DFT results

baddeleyite-type HfO2, pair made of indium at the hafnium position and sulfur at the oxygen position, charge 0, spin 1/2, on the O site with 3 Hf at a mean 2.08 Å, about C1 symmetry, nucleus: O with 2 Hf at 2.06 to 2.07 Å, 1 In at 2.34 Å and 1 S at 2.36 Å, 2.36 Å from the atom with the most spin; HSE06 (remark: this charge is never the stable one); l = 1 component of the spin population in the atom's PAW sphere 0.313 electrons
alpha-Al2O3 (No. 167), pair made of hafnium at the aluminum position and a hydrogen interstitial, charge +1, spin 1/2, about C1 symmetry, nucleus: O with 1 H at 1.78 Å and 4 Al at 1.89 to 2.01 Å, 1.78 Å from the atom with the most spin; HSE06 (remark: this charge is never the stable one); l = 1 component of the spin population in the atom's PAW sphere 0.090 electrons
wurtzite AlN (P63mc), O on N's site next to Zr on Al's site, charge +1, spin 1/2, about Cs symmetry, nucleus: O with 3 Al at 1.88 to 1.92 Å and 1 Zr at 2.20 Å, part of the defect, 2.2 Å from the atom with the most spin; HSE06; l = 1 component of the spin population in the atom's PAW sphere 0.016 electrons